HISS gives a defect pair of substitutional Se and substitutional Bi in diamond cubic silicon (total spin moment of 0 μB in the +1 charge state and 1 μB in the 0 charge state) (remark: it has rearranged away from the named sites; from an extrapolated curve; such barriers missed their lab check, and real ones can be far lower) a classical electron capture barrier at charge +1 from the configuration coordinate diagram of 0.05 eV.

HSE06 gives Pd on Zr's site in monoclinic ZrO2 (P21/c) (net spin 2 μB at charge +2 and 1 μB at charge +1, in a metastable form at charge +2) (remark: the same atoms are lower as another defect; the host also self-traps holes; such barriers missed their lab check, and real ones can be far lower) a ΔE$_b$ for hole capture, q = +1 (classical, from potential energy curves along the configuration coordinate) of 0.13 eV.

HISS gives a Sb substitutional on N in 2H-aluminum nitride (total spin moment of 1 μB in the +1 charge state and 0 μB in the 0 charge state) (remark: the carrier changes its orbital on the way; from an extrapolated curve; such barriers missed their lab check, and real ones can be far lower) a ΔE$_b$ for hole capture, q = 0 (classical, from potential energy curves along the configuration coordinate) of 0.85 eV.

HISS gives Ru on Ti's site in rutile TiO2 (P42/mnm) (net spin 2 μB at charge +2 and 3 μB at charge +1) (remark: a lower electronic state was found; depends on the cell's size; such barriers missed their lab check, and real ones can be far lower) a classical electron capture barrier at charge +2 from the configuration coordinate diagram of 1.27 eV and a ΔE$_b$ for e⁻ capture (Marcus), initial charge state +2 of 1.84 eV.

HSE06 predicts that Cr on Si's site in Si2N2O (Cmc21) (net spin 2 μB at charge 0 and 3 μB at charge -1) (remark: from an extrapolated curve; such barriers missed their lab check, and real ones can be far lower) has a classical electron capture barrier at charge 0 from the configuration coordinate diagram of 1.07 eV.

DD-r2SCAN predicts that a Sn vacancy in rutile stannic oxide (P4$_2$/mnm, no. 136) (total spin moment of 1 μB in the -3 charge state and 0 μB in the -4 charge state) (remark: an unsure charge correction; the carrier changes its orbital on the way; from an extrapolated curve; such barriers missed their lab check, and real ones can be far lower) has a ΔE$_b$ for hole capture, q = -4 (classical, from potential energy curves along the configuration coordinate) of 0.72 eV.

HISS predicts that a defect pair of a Ga vacancy and a Cd substitutional on Ga in wurtzite gallium(III) nitride (total spin moment of 3 μB in the -1 charge state and 2 μB in the -2 charge state) (remark: the spin is unsure; the pair isn't bound at some charges; from an extrapolated curve; such barriers missed their lab check, and real ones can be far lower) has a classical electron capture barrier at charge -1 from the configuration coordinate diagram of 0.48 eV and a ΔE$_b$ for hole capture, q = -2 (classical, from potential energy curves along the configuration coordinate) of 0.90 eV.

HISS predicts that an Os substitutional on Ga in monoclinic gallia (Ga site surrounded by 6 O atoms averaging 2.00 Å away, m$_{tot}$(q = +2) = 3 μB, m$_{tot}$(q = +1) = 2 μB) (remark: the host also self-traps holes; such barriers missed their lab check, and real ones can be far lower) has a ΔE$_b$ for hole capture, q = +1 (classical, from potential energy curves along the configuration coordinate) of 0.56 eV and a non-radiative hole-capture barrier by Marcus theory, starting from charge state +1 of 0.49 eV.

r2SCAN predicts that a Ni substitutional on Mg in rock-salt magnesia (total spin moment of 0 μB in the +2 charge state and 1 μB in the +1 charge state) (remark: such barriers missed their lab check, and real ones can be far lower) has a ΔE$_b$ for hole capture, q = +1 (classical, from potential energy curves along the configuration coordinate) of 0.15 eV and a non-radiative hole-capture barrier by Marcus theory, starting from charge state +1 of 0.15 eV.

DD-r2SCAN gives a defect pair of the H interstitial and a Mg substitutional on Hf in ordered Hf$_{0.5}$Zr$_{0.5}$O$_2$ (Pc, no. 7) (total spin moment of 1 μB in the -2 charge state and 0 μB in the -3 charge state) (remark: one charge is never the lowest (negative U); a lower electronic state was found; the pair isn't bound at some charges; one vibration describes it poorly; the carrier changes its orbital on the way; from an extrapolated curve; such barriers missed their lab check, and real ones can be far lower) a classical electron capture barrier at charge -2 from the configuration coordinate diagram of 0.15 eV.

HSE06 predicts that antisite Al on the As sublattice in zinc-blende aluminum arsenide (total spin moment of 0 μB in the +4 charge state and 1 μB in the +3 charge state) (remark: one charge is never the lowest (negative U); from an extrapolated curve; such barriers missed their lab check, and real ones can be far lower) has a classical electron capture barrier at charge +4 from the configuration coordinate diagram of 1.45 eV.

DD-r2SCAN predicts that a defect pair of a N vacancy and a C substitutional on N in beta-silicon nitride (3-fold Si-coordinated N site (mean distance 1.74 Å) and 3-fold Si-coordinated N site (mean distance 1.74 Å), total magnetic moment 0 μB for q = -2 and 1 μB for q = -3) (remark: the pair isn't bound at some charges; such barriers missed their lab check, and real ones can be far lower) has a classical electron capture barrier at charge -2 from the configuration coordinate diagram of 0.00 eV and a ΔE$_b$ for e⁻ capture (Marcus), initial charge state -2 of 0.01 eV.

r2SCAN gives Ti on Hf's site next to interstitial N in monoclinic HfO2 (P21/c) (net spin 0 μB at charge +3 and 1 μB at charge +2, in a metastable form at charge +2) (remark: it has rearranged away from the named sites; the host also self-traps holes; such barriers missed their lab check, and real ones can be far lower) a ΔE$_b$ for hole capture, q = +2 (classical, from potential energy curves along the configuration coordinate) of 0.94 eV and a non-radiative hole-capture barrier by Marcus theory, starting from charge state +2 of 0.87 eV.

DD-r2SCAN gives a Bi substitutional on La in A-type lanthanum(III) oxide (total spin moment of 0 μB in the +2 charge state and 1 μB in the +1 charge state) (remark: one charge is never the lowest (negative U); one vibration describes it poorly; such barriers missed their lab check, and real ones can be far lower) a classical electron capture barrier at charge +2 from the configuration coordinate diagram of 1.59 eV and a ΔE$_b$ for e⁻ capture (Marcus), initial charge state +2 of 0.48 eV.

HISS predicts that an Y substitutional on Si in 4H-silicon carbide (P6$_3$mc, no. 186) (at the k site of Si, total magnetic moment 0 μ_B for q = +1 and 1 μ_B for q = 0) (remark: the spin is unsure; may be a broken-symmetry spin state; such barriers missed their lab check, and real ones can be far lower) has a ΔE$_b$ for hole capture, q = 0 (classical, from potential energy curves along the configuration coordinate) of 0.00 eV and a non-radiative hole-capture barrier by Marcus theory, starting from charge state 0 of 0.00 eV.

HSE06 gives a defect pair of the H interstitial and substitutional Be in diamond (carbon) (total spin moment of 1 μB in the 0 charge state and 0 μB in the -1 charge state) (remark: the carrier changes its orbital on the way; from an extrapolated curve; such barriers missed their lab check, and real ones can be far lower) a ΔE$_b$ for hole capture, q = -1 (classical, from potential energy curves along the configuration coordinate) of 0.32 eV.